When P replacing O (P_O) in cubic Y2O3 is calculated with HSE06, the P–O nearest-neighbour bond length for charge +7 is 1.53 Å and the Δr(P) from the lattice site, q = +7 is 2.36 Å.